A neutral vacant O site (site 3 of 4) in ordered HfSn0.25Ge0.25Si0.5O4 (P-4m2) (24-atom simulation cell, with respect to the elemental phases) was studied in SevenNet-0 (machine-learned potential), where its defect formation energy equals 3.48 eV. The (110) facet of InMnNi2 (Fm-3m) (4.3 Å thick) was studied in PW91 (remark: doubtful: it includes the strain energy of another functional's geometry), where its surface energy equals 1.24 J/m². Within PBE, a neutral B interstitial in LiHg3 (P63/mmc) (under +1.2% of biaxial strain in the (0001) plane, 24-atom cell) is found to have a density of states within about 0.4 eV of the Fermi level of 0.298 states/eV per atom. Within optB88-vdW, V3NbSe8 (C2/m) (remark: doubtful: it includes the strain energy of another functional's geometry) is found to have an energy of formation of -0.66 eV per atom. Within PBEsol, ordered Al0.75Ga0.25Te0.5Se0.5 (C2) is found to have an energy of formation of -0.23 eV per atom. Within PBE, a (10-10)-cut slab of AlAs (approx. thickness 14 Å, N instead of the outermost As) is found to have an ionization potential of 4.72 eV. Tl substituting for Ba in cubic BaSnO3 (Pm-3m) (1 in 8) was studied in r2SCAN, where its net spin moment of the cell equals 1 μB and its largest spin moment on one atom equals 0.349 μB. Within LDA, Ge5SiAsP5 (Cm) is found to have a hole mass (harmonic mean over directions) of 0.270 m_e.